Calculations on interstitial O in non-crystalline In-Ga oxide of metal ratio In:Ga = 1:5 (mean over 3 sites with 2 In + 1 Ga around the defect's anion) with HSE06 (remark: a learned potential made the glass; not checked against measurements; a lower hop is often missed) yield a lowest single-hop barrier (charge -2, the spare oxide ion moves on) of 1.05 eV.
With HISS, we obtain for oxygen interstitial (O_i) in a-InGaZnO₄ quenched at a rate of 3 K/ps (mean value over the sites) (remark: a learned potential made the glass; not checked against measurements; it may sooner change its charge at most sites; a lower hop is often missed) a lowest single-hop barrier (charge 0, the O-O bond passes to another pair of O) of 1.64 eV.
Calculations on the Cl_O defect in a-Ga-Zn-O (Ga/Zn = 2/1) (mean value over the sites) with HSE06 (remark: a learned potential made the glass; not checked against measurements; a lower hop is often missed; one hop doesn't show how mobile it is) yield a lowest energy barrier for one Cl jump between sites at charge state +1 of 1.75 eV.
Calculations on F interstitial in amorphous In-Ga-Zn-O (In:Ga:Zn = 3:1:2) (mean value over the sites) with HISS (remark: a learned potential made the glass; not checked against measurements; a lower hop is often missed; one hop doesn't show how mobile it is) yield a lowest energy barrier for one F jump between sites at charge state -1 of 1.07 eV.
With HISS, we obtain for interstitial H in amorphous In-Ti oxide (In:Ti = 5:1) (mean over sites) (remark: a learned potential made the glass; not checked against measurements; in r2SCAN it would probably ionise first at some sites) a lowest saddle-point energy relative to the initial site for one H hop between metals, q = -1 of 0.73 eV.
With HSE06, we obtain for vacant O site in amorphous In–Si–Zn oxide (In:Si:Zn = 3:1:2) (O environment 3In + 1Zn, 6-site mean) (remark: a learned potential made the glass; not checked against measurements) a minimum one-hop energy barrier for vacancy migration, charge +2 of 0.69 eV.
Calculations on an interstitial O₂ molecule in a-InGaZnO of composition In:Ga:Zn = 1:3:2 (average over sites adjacent to voids) with DD-PBE0 (remark: a learned potential made the glass; not checked against measurements; it may sooner change its charge at most sites; a lower hop is often missed; one hop doesn't show how mobile it is; the sites that gave a value needn't be typical) yield a lowest Em (single O₂ hop, q = 0) of 1.87 eV.